DFT-PBEsol gives chalcopyrite InGaP2 (space group I-42d) (-3% biaxial strain in the (001) plane) an energy relative to the unstrained cell of 15.26 meV/atom and a mean in-plane stress, positive in tension of -3.684 GPa.

vdW-DF-cx predicts that WReS4 (space group P-3m1) has a volume of 17.3 Å³ per atom.

DFT-PBE predicts that BaFe2HfO6 (space group R3) has a volume of 12.7 Å³ per atom.

DFT-PBEsol gives HfVO4 (space group Cm) a mean distance from the V site to its first shell of neighbours of 1.935 Å.

As measured, unstrained PtMn (tetragonal, P4/mmm) has an ordered moment of 4.3 μB (for Mn, 290 K). DFT-PBEsol predicts that PtMn (space group P4/mmm) (+3% [100]/[001] shear strain) has a density of states within about 0.4 eV of the Fermi level of 0.525 states/eV per atom and a largest spin moment on one atom of 3.545 μB.

PET-OMAD-S (machine-learned potential) predicts that TaMo3N4 (space group C2/m) has a bulk modulus of 334 GPa.

MACE-MPA-0 (machine-learned potential) predicts that LuPtNiSi2 (space group I4mm) has a shear modulus (Hill average) of 41.84 GPa, a Young's modulus (Hill average) of 114.8 GPa, an elastic constant C11 of 191.8 GPa, an elastic constant C12 of 120.2 GPa, an elastic constant C13 of 134.5 GPa and an elastic constant C33 of 182.4 GPa.

DFT (LDA) predicts that hcp Hf (space group P63/mmc) (+1% uniaxial strain along [11-20]) has a density of states within about 0.2 eV of the Fermi level of 0.832 states/eV per atom and a mean Fermi velocity of 3.821 10⁵ m/s.